{"formula": "amorphous InGaZnO4 of low density (5.24 g/cm³)", "case": "O atom (bonded to 1 In and 2 Ga; to 1 In, 2 Ga and 1 Zn without the defect; 3.62 Å from the defect) at an O vacancy holding one H (charge +1; as H on metal; the missing O was bonded to 2 In and 2 Zn; nearest metals Zn at 1.7 Å, In at 2.3 Å, Zn at 2.4 Å, In at 2.8 Å and Zn at 4.3 Å)", "xc": "HSE06 on r2SCAN geometries", "remark": "such values missed their lab check; a learned potential made the glass; includes a lasting rearrangement of the glass", "NQCC C_Q for ¹⁷O [MHz]": 4.07}
{"formula": "non-crystalline In–Ga–Zn oxide with [In]:[Ga]:[Zn] = 2:1:1", "case": "O atom (bonded to 2 In, 1 Ga and 1 Zn; 3.82 Å from the defect) at an O vacancy holding two H (charge 0; as two H on metals; the missing O was bonded to 2 In and 2 Zn; nearest metals Zn at 2.0 Å, In at 2.1 Å, In at 2.2 Å, Zn at 2.5 Å and Zn at 3.4 Å)", "xc": "LAK on r2SCAN geometries", "remark": "such values missed their lab check; a learned potential made the glass", "NQCC C_Q for ¹⁷O [MHz]": 1.74}
{"formula": "amorphous Ga2O3 (a-Ga2O3)", "case": "O atom (bonded to 3 Ga; 3.07 Å from the defect) at interstitial H (charge +1; as a hydroxyl; nearest metals Ga at 2.5 Å, Ga at 2.6 Å, Ga at 2.6 Å, Ga at 3.2 Å and Ga at 3.3 Å)", "xc": "HSE06 on r2SCAN geometries", "remark": "such values missed their lab check; a learned potential made the glass", "NQCC C_Q for ¹⁷O [MHz]": 5.34}